DFT results

At the DFT code (PBE, 216 sites) level, ClV⁺ in 3C-SiC with side Sn+Ge and back Sn at (+0.1, +0.2, −1.5)% strain shows a zero-field splitting D of 981.4 MHz, a rhombic splitting E of 39.7 MHz, a contact coupling a of ¹³C at C1 of 96.7 MHz and a dipolar coupling b of ¹³C at C1 of 17.8 MHz.

At the VASP (PBE) level, the NV⁻ colour centre in diamond with one Si atom in the cap position shows a zero-field splitting D of 2828 MHz, a contact coupling a of ¹³C at C1 of 97.8 MHz and a dipolar coupling b of ¹³C at C1 of 29.7 MHz.